Ga2B2N3P (#25), at 4 GPa / PBE+D3(BJ) / cell length a 2.638 angstrom / b-axis length 2.850 angstrom / unit-cell parameter c 11.17 angstrom / density 4.627 g/cm³ / mean NN distance 1.736 angstrom / distance from gallium to the closest atom in its first coordination shell 1.845 angstrom
ordered CdS0.6Se0.4 (#8) / GGA-PBE / cell length a 14.15 angstrom / b-axis length 4.266 angstrom / unit-cell parameter c 10.45 angstrom / density 4.939 g/cm³ / mean NN distance 2.589 angstrom / ∠(a, c) of the conventional cell 119.6 degrees
rhodium (#225), at 6 GPa / GGA-PBEsol / cell length a 3.755 angstrom / density 12.91 g/cm³ / mean NN distance 2.655 angstrom / distance from rhodium to the closest atom in its first coordination shell 2.655 angstrom / longest center-to-vertex distance in the Rh coordination polyhedron 2.655 angstrom / relative volume change -1.916 % [expt.: Rh (Fm-3m) at ambient pressure: density = 12.41 g/cm³ (wrought metal); Rh (fcc, Fm-3m) at ambient pressure: a = 3.82 Å]
Zn2ZrTiO6 (#12) / GGA-PBE / cell length a 12.69 angstrom / b-axis length 3.167 angstrom / unit-cell parameter c 6.720 angstrom / density 4.741 g/cm³ / mean NN distance 1.957 angstrom / ∠(a, c) of the conventional cell 108.5 degrees
Tm2V6Mn2Fe9 (#166) / GGA-PBE / cell length a 8.668 angstrom / unit-cell parameter c 11.74 angstrom
niobium phosphide (#109) / GGA-PBE / cell length a 3.343 angstrom / unit-cell parameter c 11.43 angstrom / density 6.441 g/cm³ / mean NN distance 2.540 angstrom / distance from niobium to the closest atom in its first coordination shell 2.540 angstrom / longest center-to-vertex distance in the Nb coordination polyhedron 2.546 angstrom [expt.: a = 3.325, c = 11.38 Å (NbP type, room-temperature phase), density = 6.54 g/cm³ (β, X-ray)]
PdCoSi2 (P21/m), +0.75% uniaxial strain along [100] / GGA-PBE / cell length a 5.452 angstrom / b-axis length 3.270 angstrom / unit-cell parameter c 6.001 angstrom / density 6.878 g/cm³ / mean NN distance 2.329 angstrom / distance from silicon to the closest atom in its first coordination shell 2.272 angstrom
NdCo6Si5Sb (#187) / GGA-PBE / cell length a 5.071 angstrom / unit-cell parameter c 7.828 angstrom